Sc2Si2N4Se (Pmn21); r²SCAN+rVV10; density 3.93 g/cm³; energy above competing phases 223 meV/atom; cohesive energy 5.95 eV/atom
GeTaS4 (C2/m); r²SCAN+rVV10; density 4.59 g/cm³; energy above competing phases 79 meV/atom; cohesive energy 4.84 eV/atom
monoclinic MgLiCsH4 (Cm); r2SCAN; density 2.63 g/cm³; energy above competing phases 35 meV/atom; cohesive energy 2.24 eV/atom
monoclinic Fe12MgLi11Se12S12 (C2); r²SCAN+rVV10; density 3.45 g/cm³; energy above competing phases 30 meV/atom; cohesive energy 3.92 eV/atom